1. the gas-phase dissociation YCl2(NiPr2) → YCl2 + NiPr2: PBE0-D3(BJ)//ωB97X-D3(BJ) (remark: not checked against measurements) bond dissociation energy D_0 3.80 eV
2. the gas-phase dissociation GeCl3(hfac) → GeCl3 + hfac, hfac: hexafluoroacetylacetonato: PBE0-D3(BJ)//ωB97X-D3(BJ) (remark: not checked against measurements) bond dissociation energy D_0 2.80 eV
3. WCl₂Br₂ + Cl channel of gas-phase WCl₃Br₂ dissociation: CCSD(T)//ωB97X-D3(BJ) (remark: not checked against measurements; some of this molecule's thresholds have a large triples correction) bond dissociation energy D_0 2.68 eV
4. gas-phase dissociation MnCp(CO)(SMe2) → Mn(CO)(SMe2) + Cp: r2SCAN-D4//ωB97X-D3(BJ) (remark: not checked against measurements) bond dissociation energy D_0 3.69 eV
5. gas-phase dissociation LaCl2(OtBu) → LaCl(OtBu) + Cl: PBE0-D3(BJ)//ωB97X-D3(BJ) (remark: not checked against measurements) bond dissociation energy D_0 5.21 eV
6. gas-phase dissociation NbPhF4 → NbF4 + Ph: r2SCAN-D4//ωB97X-D3(BJ) (remark: not checked against measurements) bond dissociation energy D_0 2.80 eV
7. gas-phase dissociation BCl2(hmds) → BCl(hmds) + Cl, hmds: bis(trimethylsilyl)amido: PBE0-D3(BJ)//ωB97X-D3(BJ) (remark: not checked against measurements) bond dissociation energy D_0 4.86 eV
8. bond scission in a free LaCl₃(CO) molecule to form LaCl₃ and CO: CCSD(T)//ωB97X-D3(BJ) (remark: not checked against measurements) bond dissociation energy D_0 0.47 eV